First-principles data

DFT-PBE predicts that AuAg3 (space group P63/mmc) has a lattice constant a of 5.858 Å, a lattice constant c of 4.814 Å, a density of 12.09 g/cm³, a mean distance to the nearest neighbour of 2.929 Å and a shortest distance between two atoms of 2.928 Å.

DFT-PBE gives the (010) face of monoclinic copper tin sulfide Cu₂SnS₃ (space group Cc) (17.4 Å thick layer) an electron affinity of 4.89 eV.

PBE+D4 gives a 2D sheet of rhombohedral Sb₂Se₃ (space group R-3m) (1 monolayer) a cleavage energy of 0.40 J/m².

WC predicts that monoclinic GeSi₂N₄ (space group P2₁/m) (remark: doubtful: it includes the strain energy of another functional's geometry) has a formation energy of -0.80 eV per atom.

HSE06@PBE predicts that the (11-20) surface of wurtzite SiGe (space group P63mc) (7.8 Å film, hydrogen-capped) has a calculated smallest direct gap of 2.844 eV.

DFT-PBE gives Cl(O) (next to 1 Ti) in tetragonal titanium vanadium molybdenum oxide TiV₂MoO₁₀ (space group P4) (sublattice concentration 1/20) (remark: doubtful) a net spin moment of the cell of 0.099 μB and a largest spin moment on one atom of 0.020 μB.

PET-OMat-S (machine-learned potential) predicts that the (010) surface of monoclinic ZrO2 (space group P21/c) (5.2 Å film) has a surface energy of 2.15 J/m². Experimentally, ZrO2 (monoclinic, P21/c) has a mean surface energy of 1.9 J/m² (surface enthalpy, derived from experimental data).

DFT-PBEsol gives a sheet of In3GaS4 a calculated band gap of 1.91 eV.